Task: estimate the HSE06 result for Zn2Ni4Hf3 (C2/m).
Answer: DOS within ~0.2 eV of EF 0.448 states/eV per atom

Q: What does HSE06 give for NiFe2TiO6 (R3)?
A: The heat of formation is -2.0 eV per atom.

Q: What does r2SCAN give for Sc2Zr6AsP3 (Amm2)?
A: The heat of formation is -1.1 eV per atom.

Task: estimate the SCAN result for AgLaSeSO8 (P3m1).
Answer: calculated energy gap 2.9 eV

Q: What does vdW-DF2 give for Ga2InTeSe2 (P3m1) (at 1.5 gigapascals) (remark: doubtful: the gap is so narrow that the bands may be crossed or inverted)?
A: The calculated energy gap is 0.1 eV.

Task: estimate the PBEsol+DMFT result for Ag12MoCr2 (I4/m).
Answer: highest long-lived on-site d-electron moment in the paramagnetic (PM) phase 4.501 μ_B and largest instantaneous d-shell moment m_inst 4.560 μ_B

Task: estimate the PET-OMat-S (machine-learned potential) result for Ag3TeSe4 (Cmmm) (remark: doubtful: the cells may differ in a second way, such as a distortion that only some of them made, so their differences needn't come from the stated change).
Answer: mean atomic volume 23 Å3/atom

Q: What does HSE06 give for GaInPAs (Pm)?
A: The calculated lowest direct band-gap energy E_dir is 1.104 eV.

Task: estimate the r²SCAN+SOC result for Ti4AuIn3 (P4/mmm).
Answer: DOS within ~0.2 eV of EF 0.804 states/eV per atom

Task: estimate the HSE06+D3(BJ) result for C5H8NO3PS (P21/c) (at 1.5 gigapascals) (remark: doubtful).
Answer: me* 6.46 m0

Q: What does PET-MAD-S 1.6+D3(BJ) (machine-learned potential) give for beta-InSe (P63/mmc)?
A: The lowest ω_opt(Γ) (< 0 if imaginary) is 17.67 cm^-1.

Task: estimate the r²SCAN+rVV10 result for Cu2PtPdO4 (P2/m) (uniaxial strain ε = -3% along [001]).
Answer: DOS within ~0.2 eV of EF 0.624 states/eV per atom

Task: estimate the r²SCAN+D3(BJ) result for C10H8N2S2 (P21/c) (at 1.5 gigapascals) (remark: doubtful: the cell isn't fully relaxed).
Answer: calculated energy gap 2.8 eV

Q: What does PBEsol give for CuCoSnSe4 (Imma) (remark: without LO-TO splitting)?
A: The ω_max(Γ) is 282 cm^-1.

Task: estimate the WC result for LiNiY (Pmma).
Answer: calculated energy gap 0.0 eV

Task: estimate the PBEsol result for D019 Fe3Ge (P63/mmc) (-1.2% (0001) biaxial strain).
Answer: strain perpendicular to the (0001) plane 0.807 %

Q: What does r2SCAN give for Y8Fe (P-62m)?
A: The DOS within ~0.2 eV of EF is 1.103 states/eV per atom, the spin polarization near EF is 12.83 % and the max. atomic spin moment ms is 0.264 μ_B.

Q: What does MACE-MPA-0 (machine-learned potential) give for AgCoLa2Mg (P4/mmm)?
A: The bulk modulus B0 is 38 GPa.

Q: What does PET-MAD-S 1.6 (machine-learned potential) give for MgCd3Zn2S6 (P3m1) (-3% biaxial strain in the (11-20) plane)?
A: The mean atomic volume is 22 Å3/atom.

Task: estimate the PBEsol result for ordered In0.75Al0.25Sb (P2/m).
Answer: DOS within ~0.4 eV of EF 0.566 states/eV per atom and E_rel (reference: C2/m ordering, 42% unlike pairs) 3.320 meV atom⁻¹

Q: What does HSE06 give for ZnNa2Br2I2 (P1) (remark: without LO-TO splitting)?
A: The ω_max(Γ) is 200 cm^-1.

Task: estimate the EAM (force field) result for CuPd2Zr (I4/mmm) (-1.5% (110) biaxial strain) (remark: doubtful: it relaxed to a cell whose proportions differ from the given one's by over 8%).
Answer: E(ε) − E(0) 5.632 meV atom⁻¹ and average in-plane stress (tensile positive) -3.767 GPa

Q: What does MACE-MPA-0 (machine-learned potential) give for FeRuP4 (P2/m) (+2% (001) biaxial strain)?
A: The mean atomic volume is 14 Å3/atom.

Task: estimate the MACE-MPA-0 (machine-learned potential) result for Ru3FeDy2Si4 (C222).
Answer: lowest ω_opt(Γ) (< 0 if imaginary) 86.00 cm^-1